Al3P2As (C222), As_Al× (next to 2 As and 2 P), 24-atom supercell; DFT (PBEsol); mean outward relaxation of the nearest neighbours around the defect 0.107 Å; displacement d_max of the most displaced host atom 0.138 Å
titanium orthosilicate (F-43m); DFT (PBEsol) (remark: doubtful); electron band mass 3.58 mₑ
ordered Hg0.4Zn0.6S(11-20) slab (R3m), t_film = 7.8 Å; DFT (PBEsol); IP 5.89 eV
Ge5Si (Imm2), Si_Ge× (next to 2 Ge and 2 Si), (001) biaxial strain ε = -0.75%, 54-atom cell, Ge-rich limit; DFT (r2SCAN) (remark: doubtful: it includes the strain energy of another functional's geometry); ΔEf -0.04 eV
ordered Sc0.5Ga0.125Al0.375N (Pm), V_N× (next to 2 Ga and 4 Sc), 32-atom supercell; DFT (PBEsol) (remark: doubtful); net μ_spin per cell 0.279 μ_B; largest single-site spin moment (m_max) 0.037 μ_B
L10 FeNi (P4/mmm); DFT (LDA); density of states N(E) averaged over approximately EF ± 0.4 eV 0.757 states/eV per atom; spin polarization ratio near the Fermi energy -51.52 %; largest single-site spin moment (m_max) 2.761 μ_B [experiment: Fe0.5Ni0.5 (alloy, Fm-3m): ordered moment = 2.54 μB (single crystal, for Fe, 300 K, disordered, neutron scattering)]
BiSbTe3 (P2_1/m), two-dimensional crystal, 2 layers thick; DFT (LDA); conduction band minimum below the vacuum level 4.66 eV
GeSi2(001) slab (C2/c), H-terminated 16.2 Å slab; HSE06@PBE; theoretical Eg^dir 1.298 eV